Calculated properties

1. Ca₂GaBi₄ (space group No. 139): r2SCAN+rVV10 unscreened plasma energy of free electrons 6.13 eV, least unscreened plasma energy over polarisations 2.97 eV, lowest plasmon 12.38 eV, plasmonic quality −ε1/ε2 at 633 nm 0.94, sunlight absorbed by an opaque piece 26 %, daylight through a 10 nm film 29 %
2. C8H24MnN2Se10Sn4 (space group I-4): r2SCAN+rVV10 formation energy -0.3 eV per atom
3. Sc₄CuZn (space group No. 123): r²SCAN unscreened plasma energy of free electrons 3.17 eV, least unscreened plasma energy over polarisations 2.58 eV, lowest plasmon 13.17 eV, plasmonic quality −ε1/ε2 at 633 nm 0.01, sunlight absorbed by an opaque piece 44 %, daylight through a 10 nm film 33 %
4. Tl₂Mn₃F₈ (space group No. 12): r2SCAN+U nearest neighbours (Mn–F) 2.10 Å, nearest neighbours (Tl–F) 2.62 Å
5. LaYIn (space group No. 194): r²SCAN width of hyperbolic range 0.00 eV, mean interband ε2 from 800 to 2500 nm 28
6. HfNbTe₄ (space group No. 164): r2SCAN+rVV10 elastic constant (C11) 85.8 GPa, elastic constant (C12) 13.5 GPa, elastic constant (C13) 12.7 GPa, elastic constant (C33) 37.9 GPa, elastic constant (C44) 16.4 GPa, elastic constant (C14) -5.8 GPa
7. Ti3Fe5 (space group P4/mmm): r²SCAN mean Bader basin volume (Ti) 10.2 Å³, mean Bader basin volume (Fe) 15.0 Å³
8. Sc3Ru (space group Cmcm): r²SCAN (remark: metallic, and in good metals electrons carry most of the heat) bulk over shear modulus 2.52, longitudinal sound speed 4.92 km/s, transverse sound speed 2.51 km/s, mean sound speed 2.81 km/s, Debye temperature 303 K, minimum lattice thermal conductivity 0.73 W/(m K)
9. RbBiNiCl₆ (space group No. 149): r2SCAN+U+rVV10 shifted to the HSE06 gap refractive index at 589 nm (across c) 1.89, refractive index at 589 nm (along c) 1.82
10. grossite CA2: HSE calculated band gap 6.2 eV
11. Mn5Co4Ru (space group P4/mmm): r²SCAN colour CIELAB (L*) 76, colour CIELAB (a*) -1, colour CIELAB (b*) -5, colour CIELAB (C*) 5
12. BiIn₂SbTe₄ (space group No. 10): r2SCAN+rVV10 field gradient Vzz (Bi) -2.30 ×10²¹ V/m², field gradient's asymmetry (Bi) 0.34, quadrupole coupling size (Bi) 23.4 MHz, highest NQR line (Bi) 3.87 MHz, field gradient Vzz (Sb) -1.26 ×10²¹ V/m², field gradient's asymmetry (Sb) 0.26